First-principles data

## monoclinic cesium rubidium potassium hydride (Cs₂Rb₃KH₆) (space group C2/m)
r2SCAN+rVV10 results
⟨q_Bader⟩(Cs): 0.75 e
⟨q_Bader⟩(Rb): 0.77 e
⟨q_Bader⟩(K): 0.80 e
⟨q_Bader⟩(H): -0.77 e

## orthorhombic erbium gallium sulfide (Er₃GaS₆) (space group Cmc2₁)
DFT (r2SCAN) results
⟨q_Bader⟩(Er): 1.99 e
⟨q_Bader⟩(Ga): 1.31 e
⟨q_Bader⟩(S): -1.22 e

## MgZrTi2C (space group P4/mmm)
DFT (r2SCAN) results
⟨q_Bader⟩(Mg): 1.40 e
⟨q_Bader⟩(Zr): 0.21 e
⟨q_Bader⟩(Ti): 0.60 e
⟨q_Bader⟩(C): -2.82 e

## cubic Gd₂Ge₂O₇
DFT (r2SCAN) results
⟨q_Bader⟩(Gd): 2.16 e
⟨q_Bader⟩(Ge): 2.53 e
⟨q_Bader⟩(O): -1.34 e

## tetragonal silver tantalum vanadium sulfide (Ag₆TaVS₈) (space group P4̄m2)
r2SCAN+rVV10 results
⟨q_Bader⟩(Ag): 0.42 e
⟨q_Bader⟩(Ta): 1.95 e
⟨q_Bader⟩(V): 1.55 e
⟨q_Bader⟩(S): -0.75 e

## orthorhombic Li-Pd-Sn compound Li₃Pd₂Sn (space group Fddd)
DFT (r2SCAN) results
⟨q_Bader⟩(Li): 0.85 e
⟨q_Bader⟩(Pd): -1.17 e
⟨q_Bader⟩(Sn): -0.22 e

## orthorhombic MnOF (space group Imma)
r2SCAN+U results
⟨q_Bader⟩(Mn): 1.91 e
⟨q_Bader⟩(O): -1.14 e
⟨q_Bader⟩(F): -0.77 e

## orthorhombic barium cobalt oxide (Ba₂CoO₄) (space group Cmcm)
r2SCAN+U results
⟨q_Bader⟩(Ba): 1.59 e
⟨q_Bader⟩(Co): 1.63 e
⟨q_Bader⟩(O): -1.20 e

## Sc4Ta2In3C3 (space group C2/c)
DFT (r2SCAN) results
⟨q_Bader⟩(Sc): 1.59 e
⟨q_Bader⟩(Ta): 1.32 e
⟨q_Bader⟩(In): -0.88 e
⟨q_Bader⟩(C): -2.12 e

## hexagonal Rb₂GeSi₃O₉ (space group P6₃/m)
DFT (r2SCAN) results
⟨q_Bader⟩(Rb): 0.88 e
⟨q_Bader⟩(Ge): 2.70 e
⟨q_Bader⟩(Si): 3.33 e
⟨q_Bader⟩(O): -1.60 e

## orthorhombic Ba-Sr-Bi compound Ba₅Sr₅Bi₆ (space group Amm2)
r2SCAN+rVV10 results
⟨q_Bader⟩(Ba): 1.10 e
⟨q_Bader⟩(Sr): 1.33 e
⟨q_Bader⟩(Bi): -1.93 e

## monoclinic Ba-Pt-Al compound BaPt₂Al₂ (space group P2₁/c)
DFT (r2SCAN) results
⟨q_Bader⟩(Ba): 1.34 e
⟨q_Bader⟩(Pt): -2.48 e
⟨q_Bader⟩(Al): 1.81 e